* W2Cr2N3 in P-3m1: r2SCAN energy of formation -0.58 eV/atom
* ScSi3N5 in Pna21: r2SCAN energy of formation -1.32 eV/atom